{"formula": "amorphous In-Ga oxide (In:Ga = 1:2)", "case": "Ga atom (bonded to 4 O; 3.83 Å from the defect) at an O vacancy (charge 0; the missing O was bonded to 3 In and 1 Ga; nearest metals In at 1.7 Å, Ga at 2.1 Å, In at 2.3 Å, In at 2.4 Å and Ga at 3.0 Å)", "xc": "HSE06 on r2SCAN geometries", "remark": "such values missed their lab check; a learned potential made the glass", "⁷¹Ga C_Q [MHz]": -22.1}
{"formula": "amorphous indium gallium zinc oxide with an atomic ratio of In:Ga:Zn = 2:3:1", "case": "Ga atom (neighbours O at 1.86, 1.87 and 1.87 Å; H at 1.64 Å; nearest metal Ga at 3.01 Å; 1.64 Å from the defect) at interstitial H (charge -1; as H on metal; nearest metals Ga at 1.6 Å, In at 1.9 Å, Ga at 2.9 Å, In at 3.3 Å and Ga at 3.4 Å)", "xc": "HSE06 on r2SCAN geometries", "remark": "such values missed their lab check; a learned potential made the glass; usually not the lowest form at this charge; includes a lasting rearrangement of the glass", "⁷¹Ga C_Q [MHz]": -14.3, "electric field gradient asymmetry parameter": 0.52}
{"formula": "non-crystalline Ga-Zn oxide of metal composition Ga:Zn = 2:1", "case": "Ga atom (bonded to 5 O; to 4 O without the defect; 3.00 Å from the defect) at an O vacancy holding two H (charge 0; as two H on metals; the missing O was bonded to 2 Ga and 1 Zn; nearest metals Ga at 1.7 Å, Zn at 1.8 Å, Ga at 2.1 Å, Ga at 3.0 Å and Ga at 3.3 Å)", "xc": "HSE06 on r2SCAN geometries", "remark": "such values missed their lab check; a learned potential made the glass", "⁷¹Ga C_Q [MHz]": -12.3}
{"formula": "non-crystalline Ga-Zn oxide of metal composition Ga:Zn = 5:1", "case": "Ga atom (bonded to 5 O; 3.42 Å from the defect) at interstitial H (charge -1; as a hydroxyl; nearest metals Ga at 2.3 Å, Zn at 2.4 Å, Ga at 2.6 Å, Ga at 3.1 Å and Zn at 3.2 Å)", "xc": "HSE06 on r2SCAN geometries", "remark": "such values missed their lab check; a learned potential made the glass; metals trap two of the electrons", "⁷¹Ga C_Q [MHz]": -27.7}